First-principles data

## monoclinic HfO2, Ti-Ba pair (TiHf–BaHf), charge -3, spin 1/2, about C1 symmetry, nucleus: Hf with 7 O at 2.06 to 2.21 Å, 3.2 Å from the atom with the most spin
r2SCAN on HSE06 geometries results
remark: hardly checked against measurements for such a metal; the isotropic part lacks core polarization
isotropic hyperfine coupling constant of ¹⁷⁷Hf: 17.2 MHz
dipolar ¹⁷⁷Hf hyperfine coupling constant T (A∥ = a_iso + 2T): 0.26 MHz